interstitial hydrogen in low-density amorphous InGaZnO4 (4.75 g/cm³), 168-atom model no. 4 by HSE06 (relaxed in HSE06) + transition-state theory with r²SCAN prefactors (remark: a learned potential made the glass; the activation energy is too high, to judge by measurements) -> activation energy for defect diffusion (charge +1, 100–400 °C) 1.35 eV, log10 of the diffusion pre-exponential factor D0 in cm²/s, charge state +1, 100 to 400 °C -1.5